Computed values

When the reaction Ru(EtCp)(dmpd)* → Ru(dmpd)* + (EtCp)* on Ru(0001) (dmpd: 2,4-dimethylpentadienyl) is calculated with r2SCAN+rVV10//rev-vdW-DF2 (remark: the same calculation in rev-vdW-DF2 missed its lab check; an adsorbed state has a lower form, perhaps behind a barrier; a lower path, on which other bonds change too, may exist; DFT didn't follow the whole path; the saddle is mainly another motion than the bond's breaking), the activation barrier from the adsorbed reactant is 0.99 eV.

When the dissociation of adsorbed CH₃CHCH₂ into adsorbed CH₂CHCH₂ and H on Cu(111) is calculated with rev-vdW-DF2 (remark: this method missed its lab check), the activation barrier from the adsorbed reactant is 1.01 eV and the energy of the transition state relative to the gas-phase reactant is 0.58 eV.

We ran RPBE//rev-vdW-DF2 on the reaction Mo(C6H6)* → Mo(cyclo[CCHCHCHCHCH])* + H* on Mo/N-terminated β-Mo2N(001) and found that its activation barrier from the adsorbed reactant is 0.98 eV.

When the dissociation of adsorbed MoOBr₄ into adsorbed MoOBr₃ and Br on Mo(321) is calculated with r2SCAN+rVV10//rev-vdW-DF2 (remark: the same calculation in rev-vdW-DF2 missed its lab check), the activation barrier from the adsorbed reactant is 0.03 eV and the energy of the transition state relative to the gas-phase reactant is -7.32 eV.

When the reaction Rh(acac)(cod)* → Rh(cyclo[CH2CH2CHCHCH2CHCHCH])(acac)* + H* on Rh(111) (acac: acetylacetonate, cod: 1,5-cyclooctadiene) is calculated with optB88-vdW//rev-vdW-DF2 (remark: the same calculation in rev-vdW-DF2 missed its lab check), the activation barrier from the adsorbed reactant is 0.89 eV and the energy of the transition state relative to the gas-phase reactant is -1.85 eV.

When the elementary step SiClI₂* + * → SiI₂* + Cl* on NiSi₂(111) with Si termination is calculated with RPBE//rev-vdW-DF2 (remark: a reactant or product has no intact minimum), the activation barrier from the adsorbed reactant is 0.71 eV.

We ran RPBE//rev-vdW-DF2 on SiCl₄* dissociation into SiCl₃* and Cl* on the Si-terminated (112) surface of tetragonal MoSi₂ with 7.3 preadsorbed N atoms per nm² (slab area 1.24 × 10⁻¹⁴ cm² per cell) (remark: the surface itself rearranges; the layer has a lower arrangement that the search missed; may include a further rebuilding of the surface; the reactant is unbound in this method, so this means little) and found that its activation barrier from the adsorbed reactant is 1.04 eV.

We ran rev-vdW-DF2 on SiH₃SiH(a) → SiH₃(a) + SiH(a) at the Si-terminated Mo₃Si(110) surface (remark: this method missed its lab check; an adsorbate has partly split) and found that its activation barrier from the adsorbed reactant is 0.44 eV.

When C₂H₅(a) → CH₃CH(a) + H(a) on the Si-terminated (111) face of TiSi₂, Strukturbericht C54 is calculated with rev-vdW-DF2 (remark: this method missed its lab check), the activation barrier from the adsorbed reactant is 0.88 eV.

When the loss of one Cl atom from adsorbed AlCl₃ to the Al/Ir-terminated IrAl(110) surface, leaving AlCl₂* and Cl* is calculated with RPBE//rev-vdW-DF2 (remark: the saddle is mainly another motion than the bond's breaking), the activation barrier from the adsorbed reactant is 0.35 eV and the energy of the transition state relative to the gas-phase reactant is -0.72 eV.

When the reaction IrO(MeCp)* → Ir(MeCp)* + O* on Ir(211) is calculated with RPBE//rev-vdW-DF2, the activation barrier from the adsorbed reactant is 0.41 eV.

When the elementary step Hf(CH₃NCH₂)* + * → Hf* + CH₃NCH₂* on HfN(100) (Hf/N termination) is calculated with RPBE//rev-vdW-DF2 (remark: the program warned about an electronic state), the activation barrier from the adsorbed reactant is 1.55 eV.